{"formula": "AlMe2Cl adsorbed on β-Si3N4(0001) with 6.0 NH2 and 6.0 NH per nm²", "case": "coverage 0.67 × 10¹⁴ cm⁻², molecular state", "xc": "r²SCAN+rVV10", "shortest adsorbate–surface Al–N distance [Å]": 1.99, "minimum H-bond length, surface N-H···Cl (H···acceptor distance) [Å]": 2.42, "largest Δr(Al–Cl) upon adsorption [Å]": 0.082, "largest Δr(Al–C) upon adsorption [Å]": 0.030}